Computed values

crystal	space group	case	method	remark	result
ScAl7N8	Cm	Bi on Sc's site, an ordered alloy	DD-RSH-CAM	-	emission FWHM at 300 K for electron capture in charge state +2 0.66 eV
ordered inverse spinel zinc orthostannate	P4₁22	substitutional Ru on the Sn site	HSE06	-	free-to-bound emission linewidth at 300 K (hole capture in charge state 0) 0.55 eV
wurtzite beryllia	P6₃mc	substitutional K on the Be site	HSE06	not checked against measurements	emission FWHM at 300 K for electron capture in charge state 0 0.92 eV
rhombohedral LaAlO3	R-3c	interstitial N	DD-RSH-CAM	a lower state may be missing; this method missed its lab check on levels	free-to-bound emission linewidth at 300 K (hole capture in charge state -1) 0.84 eV
cubic ordered AlSb₀.₁₂₅As₀.₈₇₅	F4̄3m	substitutional Ag on the Al site, site 16e of an ordered alloy, 4 As neighbours, ⟨d⟩ = 2.48 Å	HSE06	may be too deep	emission FWHM at 300 K for electron capture in charge state -1 0.20 eV
Dy2O3	Ia-3	Ce on Dy's site, on the 8a site with 6 O neighbours at a mean 2.28 Å	HSE06	not checked against measurements	free-to-bound emission linewidth at 300 K (hole capture in charge state 0) 0.71 eV
InAlP2	P-4m2	Ir on Al's site	DD-RSH-CAM	a lower state may be missing	free-to-bound emission linewidth at 300 K (hole capture in charge state -1) 0.26 eV
monoclinic ordered Ga₀.₁₂₅Al₀.₈₇₅N	Cm	substitutional Sr on the Al site, ordered alloy, Wyckoff position 2a, coordinated by 4 N at an average distance of 1.90 Å	HSE06	a lower state may be missing; not checked against measurements	emission FWHM at 300 K for electron capture in charge state 0 0.60 eV
luzonite-type Ga₀.₇₅Al₀.₂₅As	-	substitutional Ca on the Al site, ordered phase of the alloy	DD-RSH-CAM	not converged with the cell's size; this method missed its lab check on levels	emission FWHM at 300 K for electron capture in charge state 0 0.25 eV
zinc-blende gallium(III) phosphide	-	Pt at an interstitial site	DD-RSH-CAM	a lower state may be missing; this method missed its lab check on levels	emission FWHM at 300 K for electron capture in charge state +1 0.28 eV
tetragonal ordered AlSb₀.₅As₀.₅	P4̄m2	substitutional Rh on the Al site, ordered phase of the alloy	DD-RSH-CAM	-	free-to-bound emission linewidth at 300 K (hole capture in charge state -1) 0.26 eV
B3 aluminum antimonide	-	substitutional Cu on the Al site	HSE06	this method missed its lab check on levels	emission FWHM at 300 K for electron capture in charge state -1 0.20 eV
B-tantala	C2/c	substitutional Co on the Ta site	DD-RSH-CAM	this method missed its lab check on levels	free-to-bound emission linewidth at 300 K (hole capture in charge state -3) 0.75 eV
cubic ordered Ga₀.₂₅Al₀.₇₅P	P4̄3m	substitutional Li on the Al site, ordered phase of the alloy	HSE06	-	emission FWHM at 300 K for electron capture in charge state -1 0.35 eV
cubic ordered Mg₀.₁₂₅Zn₀.₈₇₅Se	F4̄3m	Mn at an interstitial site, ordered phase of the alloy	HSE06	a lower state may be missing; this method missed its lab check on levels	free-to-bound emission linewidth at 300 K (hole capture in charge state +1) 0.52 eV
cubic ordered Mg₀.₂₅Zn₀.₇₅Se	P4̄3m	substitutional Bi on the Mg site, ordered phase of the alloy	DD-RSH-CAM	a lower state may be missing	free-to-bound emission linewidth at 300 K (hole capture in charge state 0) 0.49 eV
zinc-blende GaSb	F-43m	Br on Sb's site	HSE06	an unsure finite-size correction	free-to-bound emission linewidth at 300 K (hole capture in charge state +1) 0.21 eV
MgAl2O4 spinel	Fd-3m	vanadium (V, which isn't a vacancy) on Mg's site	HSE06	this method missed its lab check on levels	emission FWHM at 300 K for electron capture in charge state +2 0.91 eV
zinc-blende cadmium sulphide	-	substitutional Bi on the Cd site	DD-RSH-CAM	-	emission FWHM at 300 K for electron capture in charge state +2 0.38 eV
zircon (ZrSiO₄)	-	substitutional Ru on the Zr site	HSE06	-	free-to-bound emission linewidth at 300 K (hole capture in charge state -2) 0.62 eV
BN	F-43m	Pd on B's site	HSE06	-	free-to-bound emission linewidth at 300 K (hole capture in charge state -1) 0.57 eV
rutile germania	P4₂/mnm	substitutional Pd on the Ge site	DD-RSH-CAM	-	free-to-bound emission linewidth at 300 K (hole capture in charge state -1) 0.75 eV
cubic ordered Ga₀.₇₅Al₀.₂₅P	P4̄3m	N at an interstitial site, ordered phase of the alloy	DD-RSH-CAM	a lower state may be missing; this method missed its lab check on levels	free-to-bound emission linewidth at 300 K (hole capture in charge state -1) 0.44 eV
tausonite (STO)	-	Pt at an interstitial site	HSE06	a lower state may be missing; this method missed its lab check on levels	emission FWHM at 300 K for electron capture in charge state +3 0.70 eV